First-principles data

formula  symmetry  method  computed bandgap energy [eV]
In2O  P-3m1  WC  0.00